amorphous Al2O3 surface bearing 7.2 OH groups per nm², reaction O-H* + MoO2Cl2 → O-MoO2Cl* + HCl at a full inhibitor layer of aniline (bound by aniline + OH* → C6H6N* + H2O; 4.5 per nm²), cell footprint 1.11 nm²
functional: r2SCAN+rVV10
remark: an unconfirmed saddle; one patch of a glass that a learned potential made; the slab has a lower form
H–Cl distance of the forming or breaking bond in the activated complex: 1.35 Å
Mo–O distance of the forming or breaking bond in the activated complex: 2.31 Å
O–H distance of the forming or breaking bond in the activated complex: 1.67 Å
Mo–Cl distance of the forming or breaking bond in the activated complex: 2.62 Å

beta-Si3N4 [P6_3/m], complex of magnesium substituting for silicon and a nitrogen-site vacancy, global-minimum configuration found for each charge state
functional: HSE
remark: not checked against measurements
lowest eigenvalue of the elastic dipole tensor in charge state +1, with the Fermi level at the VBM (positive for lattice expansion): 13.7 eV
elastic dipole P_mid (intermediate eigenvalue, positive for outward expansion of the crystal), charge +1, EF = VBM: 14.2 eV
largest principal value of the elastic dipole tensor in charge state +1 with the Fermi level at the VBM (positive for lattice expansion): 23.7 eV

underdense amorphous InGaZnO4 of density 5.24 g/cm³, H atom (of a hydroxyl; nearest O at 0.975 and 2.17 Å; its O has Zn at 2.11 Å (which has 4 O), In at 2.28 Å (6 O), In at 2.37 Å (6 O)) at interstitial H (charge +1; as a hydroxyl; nearest metals Zn at 2.5 Å, Zn at 2.5 Å, In at 2.8 Å, In at 2.8 Å and Ga at 2.9 Å)
functional: LAK on r2SCAN geometries
remark: such values missed their lab check, which had only other elements; a learned potential made the glass; includes a lasting rearrangement of the glass
C_Q(²H): 0.271 MHz
quadrupole asymmetry parameter η: 0.02

monoclinic HfO2 [P2_1/c], nickel interstitial defect
functional: r²SCAN
nickel Bader net charge at a total defect charge of +3: 1.30 e
nickel Bader net charge at a total defect charge of +2: 0.96 e
nickel Bader net charge at a total defect charge of +1: 0.69 e
nickel Bader net charge at a total defect charge of 0: 0.27 e

clean MgO(100), surface O atom (bonded to 5 Mg, and to C of the adsorbate; 0.1 Å above the adsorbate-free surface's top heavy atom) beside intact adsorbed CF2, adsorbate coverage of 0.71 per nm²
functional: r2SCAN ΔSCF on r2SCAN+rVV10 geometries
remark: its lab check passed, but had no case like this; at best metastable, as a reacted form is lower
O 1s BE (vs. E_vac of the adsorbate-free surface, one-point calibration to experiment): 536.33 eV
O 1s chemical shift referenced to the substrate's own O 1s line: 2.46 eV
O 1s BE shift from the substrate line (initial-state part only): 2.10 eV
screening component of the substrate-referenced oxygen 1s binding-energy shift: 0.36 eV

gas-phase abstraction from TiI4 by SiH3 to form TiI3 and SiH3I
functional: ωB97M-V//ωB97X-D3(BJ)
remark: this method missed its lab check on transition metals' reaction enthalpies
ΔH_rxn at 298 K: -118.3 kJ mol⁻¹
reaction Gibbs free energy (T = 100 °C, p = 1 bar): -128.3 kJ mol⁻¹
reaction Gibbs free energy (T = 200 °C, p = 1 bar): -131.5 kJ mol⁻¹
reaction Gibbs free energy (T = 300 °C, p = 1 bar): -134.7 kJ mol⁻¹
reaction Gibbs free energy (T = 400 °C, p = 1 bar): -138.0 kJ mol⁻¹

monoclinic (P21/c) HfO2 with La on 6.25% of the cation sites and compensating vacancies on 1.56% of the O sites, clamped to the polar phase's (111) plane at +2% biaxial strain, in its own lowest orientation, one quasi-random Hf30La2O63 cell
functional: r2SCAN+rVV10
remark: not checked against measurements
mean static dielectric constant at fixed strain: 19.1
out-of-plane static permittivity at fixed strain, long axis about 55° and twofold axis about 55° from the film normal, with the normal inside the obtuse monoclinic angle: 19.8
mean electronic dielectric constant: 4.70
minimum principal static dielectric constant (clamped, constant strain): 16.4
intermediate principal clamped static permittivity ε^S: 19.8
maximum principal static dielectric constant, strain-clamped: 21.1

methylated amorphous SiO2 with 2.8 Si-CH3/nm² and 1.4 OH/nm² (model of SiOCH), acetic acid adsorbed, cell footprint 1.45 nm²
functional: r2SCAN+rVV10
remark: not checked against measurements; a lower, reacted state exists; one patch of a glass that a learned potential made; the slab may have a lower form
molecular adsorption energy, E(surface + molecule) − E(surface) − E(molecule): -0.85 eV

monoclinic Ga2O3, complex of magnesium substituting for gallium and an oxygen-site vacancy, charge 0, spin 1/2, on the O site with 3 Ga at a mean 1.91 Å and the Ga site with 6 O at a mean 2.00 Å, about C1 symmetry, nucleus: O with 3 Ga at 1.84 to 1.95 Å, 1.85 Å from the atom with the most spin
functional: HSE
remark: this charge is never the stable one
p contribution to the site's PAW-sphere spin magnetisation: 0.049 electrons

a-InGaZnO (In:Ga:Zn = 1:1:2), O atom (bonded to 1 In and 3 Zn; 3.15 Å from the defect) at an O vacancy holding one H (charge +1; as H on metal; the missing O was bonded to 1 In, 1 Ga and 2 Zn; nearest metals Zn at 2.0 Å, Zn at 2.0 Å, In at 2.2 Å, Ga at 2.5 Å and Zn at 3.4 Å)
functional: LAK on r2SCAN geometries
remark: such values missed their lab check; a learned potential made the glass
nuclear quadrupole coupling constant C_Q of ¹⁷O: 3.83 MHz

AlN (aluminum nitride) [P6_3mc], Si replacing Al at an edge-type threading dislocation with an a-type Burgers vector, Burgers vector 1/3⟨11-20⟩, line along [0001], glide plane (1-100), core structure: 4 ring, one defect per 10.0 Å of line
functional: HSE06 on r2SCAN geometries
remark: the same calculation in r2SCAN missed its lab check in Si; the clean core has a lower form, which was corrected for
binding energy to the dislocation in charge state +1 (positive = attractive): 0.84 eV

clean Ru(0001), reaction AlMe3 → AlCH3* + CH3* + CH3* (in which further bonds part too; AlMe3 = trimethylaluminium), cell footprint 1.01 nm²
functional: optB88-vdW//r2SCAN+rVV10
remark: not checked against measurements; other bonds change too
energy of the adsorbed products relative to the separated reactants, with surface annealing: -2.66 eV